With r²SCAN, we obtain for Ta6Cr5Fe (space group Immm) a magnetization M of 0.25 μB per atom.

Calculations on GaSbS3 (space group Pnma) with r2SCAN+rVV10 yield a G of 16.2 GPa, an E-modulus of 39.9 GPa, a Poisson's ratio of 0.23, a density ρ of 4.20 g/cm^3, a hydrostatic bulk modulus of 22.2 GPa and a universal elastic anisotropy (AU) of 2.9.

With r2SCAN+rVV10, we obtain for monoclinic AgNpCl6 (space group C2/m, #12) a shortest Np–Cl bond length of 2.51 Å and a shortest Ag–Cl bond length of 2.65 Å.

With r²SCAN, we obtain for monoclinic Y2Ti4Si3N3 (space group C2/c, #15) an Y 4d PDOS at EF (states/eV/Y atom) of 0.47, a Ti 3d PDOS at EF (states/eV/Ti atom) of 0.87, a Si 3p PDOS at EF (states/eV/Si atom) of 0.14 and a N 2p PDOS at EF (states/eV/N atom) of 0.062.

With r²SCAN, we obtain for cubic Ba2GaNbO6 (space group Fm-3m, #225) an electron band mass of 1.80 m₀.

With r2SCAN+rVV10, we obtain for trigonal TlSrSbI6 (space group P312, #149) a theoretical bandgap of 2.08 eV.

With r2SCAN+U+rVV10, we obtain for monoclinic KAgCoBr5 (space group C2/c, #15) an atomic volume of 30.1 Å3/atom.

With r2SCAN+rVV10, we obtain for monoclinic C7H7MnN7O (space group Cc, #9) an average Bader volume of Mn of 10.0 Å^3, an average Bader volume of C of 9.9 Å^3, an average Bader volume of O of 16.8 Å^3, an average Bader volume of N of 14.3 Å^3 and an average Bader volume of H of 5.8 Å^3.

Calculations on Co4InS8 (space group F-43m) with r²SCAN yield a volume magnetization μ0M of 0.048 T and a spin polarization P at the Fermi energy of -54 %.

Calculations on tetragonal NbPt6Sn (space group P4/mmm, #123) with r²SCAN yield a Vzz at the Nb nucleus of -0.09 ×10²¹ V/m², an EFG asymmetry (Nb) of 0.00, a Nb quadrupolar coupling constant CQ (absolute value) of 0.677 MHz, a position of the highest-frequency peak in the niobium NQR spectrum of 0.113 MHz, a Vzz at the Sn nucleus of 1.71 ×10²¹ V/m² and an EFG asymmetry (Sn) of 0.00.

Calculations on Na2Pa2ZrSe6 (space group C2/m) with r2SCAN+rVV10 yield a mean energy of the filled selenium 4p states measured from the Fermi level of -3.65 eV.

With r²SCAN, we obtain for orthorhombic Mg2Pt4Al3 (space group Cmce, #64) a mean Bader effective charge QB of Mg of 1.64 e, a mean Bader effective charge QB of Pt of -2.36 e and a mean Bader effective charge QB of Al of 2.05 e.

Calculations on monoclinic Tl3Cr2PaSe6 (space group C2/m, #12) with r2SCAN+rVV10 yield a Pa 5f orbital occupancy per atom of 1.7, a mean energy of the filled protactinium 5f states measured from the Fermi level of -1.83 eV, a Se 4p orbital occupancy per atom of 4.5 and a mean energy of the filled selenium 4p states measured from the Fermi level of -3.54 eV.

Calculations on Ag3SbSe2S2 (space group C2) with r2SCAN+rVV10 yield an elastic modulus c11 of 53.3 GPa, an elastic modulus c12 of 31.7 GPa, an elastic modulus c13 of 28.8 GPa, an elastic modulus c22 of 45.3 GPa, an elastic modulus c23 of 37.1 GPa and an elastic modulus c33 of 68.0 GPa.

With r2SCAN+rVV10, we obtain for α-Mg3Bi2 a Bi 6s orbital occupancy per atom of 1.9, a band center ε_6s − E_VBM of occupied Bi states of -11.01 eV, a Bi 6p orbital occupancy per atom of 4.9 and a band center ε_6p − E_VBM of occupied Bi states of -2.50 eV.

With r²SCAN, we obtain for rhombohedral CaGa2SnO6 (space group R-3, #148) a Sn 5p orbital occupancy per atom of 0.9, a band center ε_5p − E_VBM of occupied Sn states of -3.09 eV, an O 2p orbital occupancy per atom of 5.0 and a band center ε_2p − E_VBM of occupied O states of -1.71 eV.

With r2SCAN+rVV10, we obtain for triclinic C11H12N2OS (space group P-1, #2) an E_f of -0.15 eV/atom.

Calculations on hexagonal FrNpTe2 (space group P6_3/mmc, #194) with r2SCAN+rVV10 yield a density ρ of 7.09 g/cm^3.

Calculations on Sc2VCo3 (space group P63/mmc) with r²SCAN yield an intensity reflection coefficient at 450 nm of 60 %, an intensity reflection coefficient at 550 nm of 57 %, an intensity reflection coefficient at 633 nm of 58 % and an intensity reflection coefficient at 650 nm of 58 %.

Calculations on orthorhombic K2NaFeO3 (space group Cmme, #67) with r2SCAN+U yield a pressure derivative of the band gap of 58.8 meV/GPa, a theoretical band gap volume deformation potential of -3.47 eV, a theoretical derivative of the smallest direct gap with respect to ln V of -3.50 eV, a relative change in magnetic moment per unit volumetric strain, (dM/M)/(dV/V) of 0.07 and a hydrostatic bulk modulus of 59.0 GPa.

Calculations on orthorhombic Nb12PtAu3 (space group Pmmm, #47) with r²SCAN yield a bare Drude plasma energy of 2.80 eV, a minimum unscreened plasma energy over polarizations of 2.63 eV, a lowest plasmon energy of 13.81 eV, a plasmonic FOM (−Re ε/Im ε) at 633 nm of 0.20, a percentage of solar radiation absorbed by an opaque slab of 32 % and a light transmittance τv of a 10 nm layer of 13 %.

Calculations on hexagonal TmMgGa (space group P-62m, #189) with r²SCAN yield a DOS at the Fermi level of 0.11 per eV per atom.

With r²SCAN, we obtain for monoclinic La4Cu2Au5 (space group P2/m, #10) an atomic volume of 24.2 Å3/atom.

Calculations on tetragonal Sc4AsSe3 (space group I4/mmm, #139) with r²SCAN yield an intensity reflection coefficient at 450 nm of 22 %, an intensity reflection coefficient at 550 nm of 13 %, an intensity reflection coefficient at 633 nm of 19 % and an intensity reflection coefficient at 650 nm of 24 %.

Calculations on tetragonal HfV2Pd9 (space group P4/mmm, #123) with r²SCAN yield a magnetization M of 0.00 μB per atom.

Calculations on monoclinic CsEu2I5 (space group P2_1/c, #14) with r2SCAN+rVV10 yield a K/G of 1.90, a vl of 2.53 km/s, a shear-wave speed cs of 1.41 km/s, a mean sound speed of 1.57 km/s, a ΘD of 136 K and a κ_min of 0.25 W/(m K).

With r2SCAN+rVV10, we obtain for trigonal KSrInBr6 (space group P-31c, #163) a theoretical bandgap of 3.33 eV.

With r²SCAN, we obtain for the 197Au Mössbauer spectrum of LaMgAuZn (space group F-43m) a ΔEQ(Au) of 0.00 mm/s.

Calculations on tetragonal FrGa3 (space group I-4m2, #119) with r²SCAN yield a mean Bader effective charge QB of Fr of 0.67 e and a mean Bader effective charge QB of Ga of -0.22 e.

Calculations on Sr3Al2PuO9 (space group P-3m1) with r²SCAN yield an electron band mass of 14.00 m₀.

Calculations on Gd-155 Moessbauer spectrometry of orthorhombic LiBaGdO3 (space group Cmcm, #63) with r²SCAN yield a δ(Gd) relative to the SmPd3 source of 0.46 mm/s, a nuclear quadrupole coupling constant of gadolinium of 5.85 mm/s, a Vzz at the Gd nucleus of 13.3 ×10²¹ V/m² and an EFG asymmetry (Gd) of 0.36.

Calculations on tetragonal BiMn2PaO8 (space group I-4m2, #119) with HSE yield a theoretical direct gap Eg^dir of 2.03 eV and a theoretical band gap with SOC of 1.92 eV.